Simulation summary

MgS2O6Cl2 (space group P-3), element: S, hole: whole / r²SCAN, with a whole hole / first inflection point of the S K-edge with a full core hole 2477.6 eV / full-core-hole first-peak position in S 1s XAS 2478.0 eV / absorption cross-section at the first S K-edge peak with a full core hole 0.321 Mb / S K-edge XANES main peak position with a full core hole 2481.3 eV